DFT results

## F in the symmetric tilt Σ3(111)/[1-10] GB of fcc Al, solute coverage of one atom per 0.83 nm²
r2SCAN results
remark: not checked against measurements
free-surface segregation energy from its most stable form, off the lattice sites beside an empty Al site, in bulk Al (negative if bound) (solute left where the cleavage finds it): -1.37 eV